DFT results

Compound; Space group; System; Functional; Remark; log₁₀ of the permeability Φ (atoms m⁻¹ s⁻¹) at 100 °C; log₁₀ of the permeability Φ (atoms m⁻¹ s⁻¹) at 400 °C; log₁₀ of the permeability Φ (atoms m⁻¹ s⁻¹) at 800 °C
Os; P6₃/mmc; interstitial H diffusion, no tunneling, in the fastest direction, along [001], under 1 bar of H2, as if the solution stayed dilute and no compound formed; r²SCAN + harmonic transition-state theory; this method missed its lab check on activation energies; -0.1; 8.5; 12.5